Computed values

crystal  symmetry  functional  isochoric specific heat at 298 K [J/(g K)]
F3Ga  Cmcm  r2SCAN  0.637